We ran r2SCAN ΔSCF on r2SCAN+rVV10 geometries on a Si atom (in Cl2H2NSi; bonded to N and 2 Cl, and to N of the surface) of the adsorbed product of the step N-SiCl3* + NH3 → N-SiCl2(NH2)* + HCl (earlier: SiCl4 binds at N-H and loses Cl as HCl) on β-Si3N4 (0001) with surface densities of 6.0 nm⁻² for NH2 and 6.0 nm⁻² for NH (surface concentration Γ = 0.67 nm⁻²) (remark: its lab check passed, but had no case like this; the product may have lower forms) and found that its core-level Si 2p3/2 binding energy (from the vacuum level of the adsorbate-free surface, calibrated to one measured line) is 106.44 eV, its core-level Si 2p3/2 binding-energy shift (relative to the substrate's own line) is 1.77 eV, its initial-state part of the Si 2p3/2 shift (relative to the substrate's own line) is 1.34 eV and its final-state (screening) part of the Si 2p3/2 shift (relative to the substrate's own line) is 0.43 eV.